amorphous SiO2 bearing 4.1 OH groups per square nanometer, C atom (in a molecule with no bond to the surface; bonded to H, 2 C and Co; one of 5 alike) of intact adsorbed CoCp(CO)2, coverage 0.69 per nm² / PBEsol ΔSCF on r2SCAN+rVV10 geometries (remark: not checked against measurements; one small patch, and a learned potential made the glass; the surface is metastable, as it has a lower form) / core-level C 1s binding-energy shift (relative to C bonded to H, 2 C and Co in gaseous CoCp(CO)2): -0.58 eV
pristine ruthenium (0001) substrate, C atom (in C2H6Al; bonded to 3 H and Al) of the adsorbed product of the step AlMe3 → AlMe2* + Me*, coverage 0.99 per nm² / RPBE ΔSCF on r2SCAN+rVV10 geometries (remark: not checked against measurements; the product may have lower forms) / C 1s XPS chemical shift vs. gas-phase Al(CH3)3 (its C bonded to 3 H and Al), corrected by adding the work function of the surface without the adsorbate: -1.10 eV